TASK predicts that an N vacancy near the interface, SiO2 on Si3N4 (at a depth of 6.2 Å in amorphous Si3N4 from interface 2, 3-fold coordinated by Si) (remark: one site in one model; shallow levels aren't counted; a nearby site is lower; a lower state of another sort isn't counted; includes a wider rearrangement of the stack) has a preferred charge state for a Fermi level at the valence band top of amorphous Si3N4 of 3 e and a charge state of lowest formation energy at the conduction band minimum of amorphous Si3N4 of -4 e.